Computed values

gas-phase dissociative electron attachment e⁻ + Mg(iPr)Cl → Mg(iPr)⁻ + Cl
functional: r²SCAN-D4//ωB97X-D3(BJ)
remark: not checked against measurements
thermochemical threshold energy at 0 K: 3.96 eV

AlAs (aluminium arsenide), interstitial P atom (P_i), ground-state configuration along the migration path
functional: DFT (r2SCAN)
remark: a rival form or path lies close; not checked against measurements
lowest principal value of the elastic dipole (positive if it expands the crystal) (charge +1, Fermi level at the valence band top): 4.8 eV
middle principal value of the elastic dipole (positive if it expands the crystal) (charge +1, Fermi level at the valence band top): 8.6 eV
highest principal value of the elastic dipole (positive if it expands the crystal) (charge +1, Fermi level at the valence band top): 17.4 eV

bare Mo(110), surface Mo atom (bonded to 10 Mo, and to N of the adsorbate; 0.2 Å above the adsorbate-free surface's top heavy atom; one of 3 alike) beside intact adsorbed HfCp(NMe2)3, coverage 0.89 per nm²
functional: r²SCAN on r²SCAN+rVV10 geometries
Bader charge of Mo (ground state): 0.17 e
Bader charge of Mo (with the core hole, counting its charge): -0.28 e
range of the initial-state Mo 3d5/2 shifts over the like atoms (highest less lowest): 0.09 eV

ZrO2 (polar orthorhombic Pca2₁) doped with Er on 6.25% of the cation sublattice and charge-balanced by vacancies on 1.56% of O sites, (111) film, 0% biaxial strain, one Zr30Er2O63 SQS
functional: r²SCAN+rVV10
density: 6.182 g/cm³
effective polar phonon frequency: 298 cm-1

bare (111)-oriented copper surface, Hf atom (bonded to 3 N and 5 C) of intact adsorbed HfCp(NMe2)3, adsorbed at an areal density of 0.67/nm²
functional: RPBE ΔSCF on r²SCAN+rVV10 geometries
remark: its lab check passed, but had no case like this; its calibration, in a metal, may not carry over; less sure for a transition metal in a compound
core-level Hf 4f7/2 binding energy (from the Fermi level, calibrated to one measured line): 16.05 eV

Si(001)-2x1:H containing one C atom in the subsurface position right below the reaction site, reaction PH3(g) + H* → PH2* + H2(g) (exchange with a surface group; the two bonds swap partners) at a surface Si atom, 2.36 nm² simulation cell
functional: ωB97M-V//r²SCAN+rVV10 with a CCSD(T) cluster correction
remark: not checked against measurements
activation barrier (from the adsorbed state): 2.40 eV
transition-state energy (relative to the separated reactants): 2.15 eV
reverse barrier (from the adsorbed products): 2.40 eV
overall barrier (largest rise from any state to a later one, desorption included): 2.40 eV

Si(110) surface with all other surface sites capped by H, reaction I* + H* → HI(g) (recombinative desorption) at two bonded surface atoms (Ge-I and Ge-H), 1.25 nm² simulation cell
functional: transition-state theory on RPBE//r²SCAN+rVV10
remark: r2SCAN+rVV10 missed its lab check on barriers; the products lie above the transition state
log10 of the rate constant of crossing the barrier in s⁻¹ (400 °C): 0.7
log10 of the rate constant of crossing the barrier in s⁻¹ (600 °C): 3.7
log10 of the rate constant of crossing the barrier in s⁻¹ (800 °C): 5.5
log10 of the rate constant of crossing the barrier in s⁻¹ (1000 °C): 6.8

polar Pca2₁ phase of HfO2 with 6.25 cat.% Ca and 6.25 cat.% Mo, zero external stress, one Hf28Ca2Mo2O64 SQS supercell, one domain, index 1 for the long axis and 3 for the polar axis, pointing along P relative to fluorite
functional: r²SCAN+rVV10
remark: not checked against measurements
piezoelectric constant e33: -1.57 C/m²
piezoelectric constant e31: -2.17 C/m²
piezoelectric constant e32: -1.67 C/m²
piezoelectric constant e15: -0.28 C/m²
piezoelectric constant e24: 0.72 C/m²

O interstitial defect in amorphous InGaZnO4, cooling rate = 3 K/ps, at a site where it rests at charge 0 as a peroxide ion, with O bonded to Zn at 1.97 Å, Ga at 2.11 Å, In at 2.29 Å, and O bonded to Zn at 2.08 Å, Zn at 2.14 Å
functional: hybrid DFT (HSE06)
remark: a learned potential made the glass; not checked against measurements, and a related check on crystals missed; a single hole may be bound too weakly; one site in one model; includes a lasting rearrangement of the glass
effective correlation energy U: -0.45 eV

an O vacancy with added 2 H near the interface of orthorhombic Hf0.5Zr0.5O2(100) on amorphous SiO2, 0.3 Å into the orthorhombic Hf0.5Zr0.5O2 from interface 1
functional: TASK
remark: one site in one model; shallow levels aren't counted; the passivant doesn't stay bonded at the defect
stable charge with the Fermi level at the VBM of orthorhombic Hf0.5Zr0.5O2: 4 e
stable charge with the Fermi level at the CBM of orthorhombic Hf0.5Zr0.5O2: -2 e

gas-phase dissociative electron attachment e⁻ + SiF3(OEt) → SiF2(OEt) + F⁻
functional: r²SCAN-D4//ωB97X-D3(BJ)
remark: not checked against measurements
thermochemical threshold energy at 0 K: 3.58 eV

dissociation of adsorbed C2H2 into adsorbed CHC and H on the Al/Ir-terminated IrAl(110) surface
functional: harmonic transition-state theory on r²SCAN+rVV10//rev-vdW-DF2
remark: the same calculation in rev-vdW-DF2 missed its lab check on barriers
log10 of the forward rate constant in s⁻¹ (200 °C): -2.9
log10 of the forward rate constant in s⁻¹ (300 °C): 0.1
log10 of the forward rate constant in s⁻¹ (400 °C): 2.2
log10 of the backward rate constant in s⁻¹ (300 °C, per site at unit coverages): 2.3
log10 of the reaction probability per collision from the gas (300 °C): 0.0

elementary step SiClI3* + * → SiClI2* + I* on CoSi2(111) with Si termination
functional: harmonic transition-state theory on RPBE//rev-vdW-DF2
log10 of the backward rate constant in s⁻¹ (300 °C, per site at unit coverages): -0.1
log10 of the reaction probability per collision from the gas (300 °C): -11.8

appearance of Cl⁺ from gaseous SeCl(NH2) under electron impact (co-products: Se(NH2) + 2 e⁻)
functional: CCSD(T)//ωB97X-D3(BJ)
remark: not checked against measurements
thermochemical threshold energy at 0 K: 15.44 eV

intermetallic YAu2 (I4/mmm), r2SCAN-optimized geometry
functional: r²SCAN + SOC + Boltzmann transport with a constant relaxation time
remark: the same calculation in r2SCAN missed its lab check on Hall coefficients for a constant mean free path; the mean Hall coefficient's sign depends on the scattering that is assumed
ordinary weak-field Hall coefficient at 295 K (negative if electron-like) (field along a): -2.86 ×10⁻¹⁰ m³/C
ordinary weak-field Hall coefficient at 295 K (negative if electron-like) (field along c): 1.45 ×10⁻¹⁰ m³/C
ordinary weak-field Hall coefficient at 295 K (negative if electron-like) (averaged over directions): -1.42 ×10⁻¹⁰ m³/C

Si4O5N2 on (001)-oriented Si, Si dangling bond (backed by three Si, a model of the Pb1 centre) near the interface, 1.0 Å into the Si from interface 2, total charge 0, reaction: Si-H + H2O → Si-OH + H2
functional: r²SCAN+rVV10
remark: one path at one site in one model; the bonds that change differ from those named; the products have a lower arrangement; not checked against measurements
energy of the final state relative to the neutral passivated site alone and H2O in the gas: 0.13 eV